DFT results

We ran r²SCAN on Pd14ZnAs in Amm2 and found that its electron occupation of the 4d subshell per palladium atom is 9.3, its E$_{F}$-referenced center of mass of the occupied Pd 4d partial DOS is -2.54 eV, its electron occupation of the 3d subshell per zinc atom is 10, its E$_{F}$-referenced center of mass of the occupied Zn 3d partial DOS is -7.21 eV, its electron occupation of the 4s subshell per arsenic atom is 1.7 and its E$_{F}$-referenced center of mass of the occupied As 4s partial DOS is -11.86 eV.
We ran r²SCAN on C14 MoBe2 in P63/mmc and found that its L* value is 81, its a* value is 3, its CIE b* is 0.00 and its chroma (C*$_{ab}$) is 3.
When Mn(SO4)2 in C2/m is calculated with r2SCAN+U+rVV10, the Weiss constant θ is -19 K.
We ran r²SCAN on BiIn$_{2}$Pd$_{2}$ in P4/mbm and found that its interband ε$_{2}$ at 0.5 eV is 60, its interband ε$_{2}$ at 0.75 eV is 55, its interband ε$_{2}$ at 1 eV is 51, its interband ε$_{2}$ at 1.25 eV is 54, its interband ε$_{2}$ at 1.5 eV is 33 and its interband ε$_{2}$ at 2 eV is 23.
We ran r²SCAN on the 193Ir Mössbauer spectrum of BaIrGe in P213 and found that its Ir Mössbauer isomer shift with respect to iridium metal is 1.12 mm/s.
We ran r²SCAN on CuFe$_{4}$Nb in F$\bar{4}$3m and found that its local magnetic moment on Nb is -1.02 μ_B and its local magnetic moment on Fe is 2.35 μ_B.
We ran r²SCAN on Ba7Ti2Ta4O21 in R-3m and found that its m$_{n}$* parallel to the (001) plane is 1.7 mₑ.
When Cl$_{6}$InMgPu in P$\bar{3}$1c is calculated with r2SCAN+U, the mean Bader atomic volume of magnesium is 5.6 Å³, the mean Bader atomic volume of indium is 33.2 Å³, the mean Bader atomic volume of plutonium is 20.8 Å³ and the mean Bader atomic volume of chlorine is 34.7 Å³.
We ran r²SCAN on Zr2V3Co in R-3m and found that its bulk modulus is 164 GPa.
We ran r²SCAN on SrPb in Cmcm and found that its electron occupation of the 6s subshell per lead atom is 1.7, its E$_{F}$-referenced center of mass of the occupied Pb 6s partial DOS is -8.73 eV, its electron occupation of the 6p subshell per lead atom is 3.5 and its E$_{F}$-referenced center of mass of the occupied Pb 6p partial DOS is -1.96 eV.
We ran r²SCAN on GeMn$_{2}$Ni$_{3}$ in R$\bar{3}$m and found that its total magnetic moment per atom is 0.00 μ_B/atom.
We ran r²SCAN on PtZr$_{5}$ in Cm and found that its average QTAIM charge of Zr is 0.43 e and its average QTAIM charge of Pt is -2.13 e.
When Ca$_{2}$Ga$_{6}$Zn in C2/m is calculated with r²SCAN, the resistivity × MFP, worst axis is 19.0 ×10⁻¹⁶ Ω m².
We ran r2SCAN+rVV10 shifted to the HSE06 gap on HfS$_{5}$SeZr in Pm and found that its calculated onset energy in excess of the band gap E$_{g}$ is 0.41 eV, its photon energy hν at the 10 per micron onset of direct absorption is 2.76 eV, its α at 589 nm (direct transitions only) is 0.70 per μm and its theoretical maximum power conversion efficiency of a 0.5 μm thick solar cell from direct absorption is 18.7 %.
We ran r2SCAN+rVV10 on GaI$_{3}$K$_{2}$ in Immm and found that its electron DOS mass m$_{de}$ is 1.8 mₑ, its conduction band effective density of states N$_{c}$ at 300 K is 5.8e+19 per cm³, its splitting between the lowest and second-lowest conduction bands is 0.23 eV, its hole effective mass m$_{h}$* is 0.95 mₑ, its hole density-of-states effective mass is 4.5 mₑ and its VB effective density of states at 300 K is 2.4e+20 per cm³.
We ran r²SCAN on NiSn$_{2}$ in P$\bar{1}$ and found that its spectral width of the indefinite-permittivity range is 0.00 eV and its interband ε$_{2}$ averaged over 800–2500 nm is 49.